First-principles data

At the DFT (r2SCAN) level, Y2ZnIn (P4/mmm) shows an electronic DOS in a window of about ±0.4 eV centered on the Fermi energy of 0.590 states/eV per atom. According to optB86b-vdW, trigonal W2Ti2S7Se (P3m1) (+3% (0001) biaxial strain, out-of-plane dimension fixed) has an electronic DOS in a window of about ±0.4 eV centered on the Fermi energy of 0.325 states/eV per atom. According to DFT (LDA), YTe2 (P4/nmm) (remark: doubtful) has an electronic DOS in a window of about ±0.4 eV centered on the Fermi energy of 0.179 states/eV per atom. According to DFT (PBEsol), tetragonal Zr4Ti3NbGe4 (I-42m) has an electronic DOS in a window of about ±0.4 eV centered on the Fermi energy of 0.741 states/eV per atom, a modulus of rigidity (Hill average) of 63.02 GPa, a Hill-averaged Young's modulus of 164.8 GPa, a maximum zone-centre phonon frequency ω_max of the modelled cell of 324.0 cm⁻¹, a mixing energy relative to ZrTiGe and ZrNbGe in the P4/nmm structure of -5.866 meV/atom and an isotropic Poisson ratio (VRH) of 0.307. At the r2SCAN-L level, tetragonal Y6Mg2AlIn3 (I4mm) (with the lattice vectors of Y6Zn2AlIn3) shows an electronic DOS in a window of about ±0.4 eV centered on the Fermi energy of 0.616 states/eV per atom. At the SG4 level, tetragonal Zr8CuAgGa2 (P422) shows an electronic DOS in a window of about ±0.4 eV centered on the Fermi energy of 1.102 states/eV per atom and a mixing energy relative to Zr4CuGa and Zr4AgGa in the I422 structure of -0.072 meV/atom. According to hybrid DFT (HSE06), cubic SrYGa4 (F-43m) has an electronic DOS in a window of about ±0.4 eV centered on the Fermi energy of 0.397 states/eV per atom and a maximum zone-centre phonon frequency ω_max of the modelled cell of 213.7 cm⁻¹. According to DFT (LDA), β-diniobium carbide has an electronic DOS in a window of about ±0.4 eV centered on the Fermi energy of 0.501 states/eV per atom. At the DFT (PBEsol) level, Li2CuNi5 (I4/mmm) shows an electronic DOS in a window of about ±0.4 eV centered on the Fermi energy of 1.250 states/eV per atom, a spin polarization P close to the Fermi level of -24.97 %, a modulus of rigidity (Hill average) of 57.83 GPa, a Hill-averaged Young's modulus of 152.9 GPa, a maximum zone-centre phonon frequency ω_max of the modelled cell of 489.3 cm⁻¹ and a max. atomic spin moment ms of 0.302 Bohr magnetons. At the DFT (r2SCAN) level, Pd5In7 (I4mm) shows an electronic DOS in a window of about ±0.4 eV centered on the Fermi energy of 0.345 states/eV per atom. According to DFT (PBEsol), La3In2 (Immm) has an electronic DOS in a window of about ±0.4 eV centered on the Fermi energy of 1.000 states/eV per atom. At the DFT (PBEsol) level, cubic HfFe2Sn (Fm-3m) shows an electronic DOS in a window of about ±0.4 eV centered on the Fermi energy of 0.536 states/eV per atom and a maximum zone-centre phonon frequency ω_max of the modelled cell of 258.0 cm⁻¹.